{"formula": "BeAg2PbO4", "sg": "I-4, tetragonal", "xc": "r2SCAN meta-GGA", "E_form [eV per atom]": -1.03}
{"formula": "SnPb2ZnSeTe3", "sg": "Pm, monoclinic", "xc": "HSE06 hybrid DFT", "E_form [eV per atom]": -0.41}